Calculated properties

| compound | space group | method | volume per atom [Å^3/atom] |
|---|---|---|---|
| Na2AgI3 | C2/m | r2SCAN | 32.0 |
| Zr2PtSi2 | Immm | r2SCAN | 16.9 |